Computed values

Within PBEsol, the (110) surface plane of β-W (15.1 Å film) is found to have a surface energy of 3.92 J/m2. Experiment gives W (Im-3m) a mean surface energy of 2.9 J/m².
Within r2SCAN, the (110) surface plane of zinc-blende AlAs (8.0 Å film) is found to have a surface energy of 0.85 J/m2.
The (101̄1) surface plane of YAlSi₂ (space group P3̄m1) (13.5 Å film) was studied in PBEsol, where its surface energy equals 1.52 J/m2.
Within r2SCAN+SOC, the (100) surface of La3Si2C2 (space group I4/mmm) (3.8 Å film) (remark: doubtful: it includes the strain energy of another functional's geometry) is found to have a surface energy of 1.05 J/m2.